Computed values

Q: What does DFT (PBE) give for PbCaCu2Se4 [P4/mmm, tetragonal]?
A: The bulk modulus is 46 GPa.

Q: What does MACE-MPA-0 (machine-learned potential) give for Sc3YGa2N6 [Cm]?
A: The bulk modulus is 112 GPa.

Task: estimate the MACE-MPA-0 (machine-learned potential) result for InGaN2 [P4/mmm] (on the lattice of InScN2).
Answer: bulk modulus 133 GPa

Q: What does MACE-MPA-0 (machine-learned potential) give for Zn4SbB3O10 [Cm, monoclinic]?
A: The bulk modulus is 62 GPa.